LaOCl(001) [P4/nmm] on CsAu(110) [Pm-3m] / r2SCAN+rVV10 / work of separation 0.292 J/m² / shortest distance across 3.29 Å / interface dipole 0.820 eV
Si(110)/Pt interface / r2SCAN with HSE06 band edges / electron barrier 0.659 eV / hole barrier 0.460 eV; vs expt.: Pt on Si: Schottky barrier for electrons = 0.9 eV (300 K, n-type, highest reported value), Schottky barrier for holes = 0.25 eV (p-type; thin platinum silicide layer forms at interface)
Pd4Se(100) [P-42_1c]/InGaN2(010) [Pmc2_1] [wurtzite (10-10)], coincidence cell 2 / r2SCAN+rVV10 with HSE06 band edges (remark: this method failed a lab check: a barrier's change between two metals on one substrate) / electron barrier 0.683 eV / hole barrier 0.911 eV
PtS2 on MoSSe / r2SCAN+rVV10 with HSE06 band edges (remark: this method failed a lab check: barrier for holes) / hole barrier from the lower sheet into the upper 1.24 eV